orthorhombic PbYCuSe2S [No. 63] / r2SCAN / electric field gradient (EFG) Vzz at lead nuclei: -8.53 ×10²¹ V/m² / electric field gradient asymmetry η at the lead nucleus: 0.02 / electric field gradient (EFG) Vzz at yttrium nuclei: -2.03 ×10²¹ V/m² / electric field gradient asymmetry η at the yttrium nucleus: 0.35 / electric field gradient (EFG) Vzz at copper nuclei: 0.25 ×10²¹ V/m² / electric field gradient asymmetry η at the copper nucleus: 0.82